DFT results

Within DFT-r2SCAN, Ba2AgCuSb2 (space group P-6m2) is found to have a lowest optical phonon at the zone centre (negative if imaginary) of 58.58 cm⁻¹. Within MACE-MPA-0 (machine-learned potential), tetragonal Co<sub>4</sub>PtAl<sub>5</sub> (space group P4/mmm) (applied [110]–[001] shear of +2.25%) is found to have a lowest optical phonon at the zone centre (negative if imaginary) of 66.61 cm⁻¹. Within DFT-PBEsol, orthorhombic Sc<sub>2</sub>TiZn<sub>3</sub> (space group Cmmm) is found to have a lowest optical phonon at the zone centre (negative if imaginary) of 36.53 cm⁻¹. Within optB88-vdW, trigonal ZrWS<sub>3</sub>Te (space group P3m1) is found to have a lowest optical phonon at the zone centre (negative if imaginary) of 20.07 cm⁻¹. rhombohedral Ta<sub>2</sub>W<sub>4</sub>Mo (space group R-3m) (uniaxial ε_[0001] = +1.6%, ε<sub>⊥</sub> = 0) was studied in DFT-r2SCAN, where its lowest optical phonon at the zone centre (negative if imaginary) equals 129.8 cm⁻¹. Within DFT-r2SCAN, PbSnSeS (space group Pmm2) is found to have a lowest optical phonon at the zone centre (negative if imaginary) of -120.4 cm⁻¹. rhombohedral NiRhF<sub>6</sub> (space group R-3) (biaxially strained by -1.2% in the (0001) plane) was studied in DFT-PBEsol, where its lowest optical phonon at the zone centre (negative if imaginary) equals 144.6 cm⁻¹. Within HISS, orthorhombic MnGa (space group Cmcm) is found to have a lowest optical phonon at the zone centre (negative if imaginary) of 80.45 cm⁻¹. Within DFT-r2SCAN, InGaNAs (space group Pm) is found to have a lowest optical phonon at the zone centre (negative if imaginary) of 45.45 cm⁻¹. half-Heusler TaIrGe was studied in DFT-PBEsol, where its lowest optical phonon at the zone centre (negative if imaginary) equals 181.3 cm⁻¹, its mean electronic relative permittivity equals 18.42, its long-wavelength refractive index (mean over directions) equals 4.292 and its birefringence (extraordinary less ordinary index) equals 0.000. rhombohedral LiN<sub>3</sub> (space group R-3m) was studied in DFT-PBEsol, where its lowest optical phonon at the zone centre (negative if imaginary) equals 112.1 cm⁻¹, its mean electronic relative permittivity equals 2.830, its long-wavelength refractive index (mean over directions) equals 1.682 and its birefringence (extraordinary less ordinary index) equals 0.566. Within HISS, Ba3La (space group P-6m2) is found to have a lowest optical phonon at the zone centre (negative if imaginary) of 20.28 cm⁻¹.